First-principles data

## one K atom on free-standing monolayer 1T-ZrS2 with one S vacancy in the upper face, where it lands from below
r2SCAN+rVV10 results
remark: the spin state depends on the k-mesh
Hirshfeld spin moment of K: 0.00 μB
N↑ − N↓: 1 μB